tetragonal Ti5Fe4Ga(101) slab [P4/mmm, tetragonal], 11.5 Å thick layer
functional: HSE
density of states within about 0.2 eV of the Fermi level: 0.303 states/eV per atom